Computed values

At the transition-state theory on optB88-vdW//r2SCAN+rVV10 level, the reaction Ru(chd)(CO)3 → Ru(chd)(CO)2* + CO* (Ru(chd)(CO)3 = tricarbonyl(1,3-cyclohexadiene)ruthenium) at a full inhibitor layer of trimethoxy(propyl)silane (bound by Si(nPr)(OMe)3 → SiC5H13O2* + CH3O*; 1.7 per nm²), less one molecule per cell, on bare TiN(100) slab (1.78 nm² cell, gas at 10 Pa) (remark: not checked against measurements; with estimated vibrations) shows a kB T² d ln k/dT for the reaction from the adsorbed state at 250 °C of 0.69 eV, a log10(k/s⁻¹) from the adsorbed state at 250 °C of 6.5, a log10(k_rev/s⁻¹) at 250 °C of 8.6 and a log10 of the one-way (forward) rate per site in s⁻¹ at 250 °C, with no reverse reaction of 1.0.
According to transition-state theory on optB88-vdW//r2SCAN+rVV10, the reaction [C4H9S]* + AlH3(NMe3) → H* + [C4H9S]AlH2(NMe3) (AlH3(NMe3) = trihydrido(trimethylamine)aluminium) at a full inhibitor layer of butanethiol (bound by BuSH → C4H9S* + ½ H2; 5.7 per nm²) on bare Ru(0001) slab (1.57 nm² cell, gas at 10 Pa) (remark: not checked against measurements; from a constrained structure, not a true saddle; other bonds change too; the top may be a constrained point on the way into the layer; with estimated vibrations) has a log10(r_net / s⁻¹) per site at 150 °C, competing reactions neglected of -25.4, a log10(r_net / s⁻¹) per site at 250 °C, competing reactions neglected of -20.6 and a log10(r_net / s⁻¹) per site at 350 °C, competing reactions neglected of -17.3.
At the transition-state theory on r2SCAN+rVV10 level, the reaction Ru(PhEt)(Et-chd) → Ru(PhEt)* + Et-chd* (Ru(PhEt)(Et-chd) = (1-ethyl-1,4-cyclohexadiene)(ethylbenzene)ruthenium) at a full inhibitor layer of butanethiol (bound by BuSH → C4H9S* + ½ H2; 6.1 per nm²) on bare Cu(111) slab (1.48 nm² cell, gas at 10 Pa) (remark: not checked against measurements; a structure isn't fully relaxed; a surface atom is drawn up, over an unknown barrier; from a constrained structure, not a true saddle; its electronic state is in doubt; the final products' energy is unknown; with estimated vibrations) shows a log10(r_net / s⁻¹) per site at 150 °C, competing reactions neglected of -53.6, a log10(r_net / s⁻¹) per site at 250 °C, competing reactions neglected of -43.2 and a log10(r_net / s⁻¹) per site at 350 °C, competing reactions neglected of -36.2.
At the ωB97M-V//r2SCAN+rVV10 level, the reaction O-H* + Ru(tmm)(CO)3 → O-Ru(CO)3(tmm·H)* (Ru(tmm)(CO)3 = tricarbonyl(trimethylenemethane)ruthenium) at a full inhibitor layer of butanethiol (bound by BuSH → C4H9S* + H*; 0.7 per nm²) on dried amorphous SiO2, with strained, exposed Si and 1.4 free OH per nm² (1.45 nm² cell) (remark: not checked against measurements; from a constrained structure, not a true saddle; one patch of a glass that a learned potential made; the slab has a lower form; the true top may be higher) shows a transition-state level, with the zero of energy at the separated reactants of 0.63 eV and a change in transition-state energy on inhibition, inhibited minus uninhibited, most favourable site on each surface of 0.25 eV.